First-principles data

formula	space group	theory	average distance from Sb to its 9 nearest neighbors [Å]	average distance from Bi to its 9 nearest neighbors [Å]
Ca3ScNBiSb	C2/c	r2SCAN meta-GGA	3.252	3.264